We ran MACE-MPA-0 (machine-learned potential) on 2H-barium manganite (space group P6₃/mmc, no. 194) (biaxial ε_∥ = +0.75%, (0001) plane) and found that its E(ε) − E(0) is 1.034 meV atom⁻¹ and its average of the two in-plane principal stresses (tension taken as positive) is 1.505 GPa.